Computed values

Formula & Space group & System & Theory & Result \\
\hline
IrScTe & F$\bar{4}$3m, #216 & - & r2SCAN & density 9.68 g/cm³; energy above competing phases 76 meV/atom; cohesive energy 5.49 eV/atom; states at Fermi level 0.00 per eV per atom \\
NiNaO$_{2}$ & C2/c, #15 & - & r2SCAN & formation energy -1.39 eV per atom \\
Co2RhGa4 & I4/mmm & - & r2SCAN & spin polarisation of a current along its best direction 25 %; largest altermagnetic splitting 0.73 eV; mean altermagnetic splitting 0.121 eV; lead of the best altermagnetic order over the best other 0.0 meV per magnetic atom \\
FeCuO$_{3}$ & R$\bar{3}$, #148 & - & r2SCAN+U & density 5.69 g/cm³; energy above competing phases 79 meV/atom \\
(100) RuNi$_{2}$Mg$_{2}$Li$_{3}$O$_{8}$ surface & Cmm2, #35 & - & r2SCAN & surface energy 1.70 J/m² \\
Mn2FeIr & P4/mmm & - & r2SCAN & magnetisation with spins free to turn 0.30 T; lead of the lowest order, collinear or not, over parallel spins 250 meV per magnetic atom \\
IrPtFeTe$_{5}$ & P3m1, #156 & - & r2SCAN & volume 26.9 Å³ per atom \\
ZnSrSb$_{3}$ & P4/nmm, #129 & - & r2SCAN & volume 29.9 Å³ per atom \\
AlGeAsO$_{4}$ & P$\bar{1}$, #2 & NM calculation & r2SCAN+rVV10 & formation energy -1.98 eV per atom \\
CoScVS4 & C2 & - & r2SCAN+rVV10 & formation energy -1.34 eV per atom \\
Mo$_{2}$Mg$_{7}$O$_{10}$ & C2/m, #12 & - & r2SCAN+U & density 4.42 g/cm³; energy above competing phases 108 meV/atom \\
CsRb2I2 & P-3m1 & (01-11) surface & r2SCAN+rVV10 & surface energy 0.14 J/m² \\